Simulation summary

Formula & Symmetry & Method & Result \\
\hline
Ag8Si & I4/mmm & MACE-MPA-0 (machine-learned potential) & lowest optical phonon at the zone centre (negative if imaginary) 67.61 cm⁻¹ \\
monoclinic YLuCl$_{2}$Br$_{4}$ & C2 & HSE06+D3 & lattice constant a 7.097 Å; lattice constant b 11.96 Å; lattice constant c 6.973 Å; density 3.885 g/cm³; mean distance to the nearest neighbour 2.685 Å; β of the conventional cell 109.0 ° \\